Simulation summary

Task: estimate the HSE result for interstitial Ru diffusion in hexagonal BN (q = +1, unpaired electrons: 1) (remark: If the spin changes on the way, to 3 unpaired electrons, the barrier in r2SCAN could be as low as 1.15 eV; If the spin changes on the way, to 3 unpaired electrons, the barrier in HSE06 could be as low as 1.23 eV).
Answer: migration barrier (within the (0 0 1) plane) 1.55 eV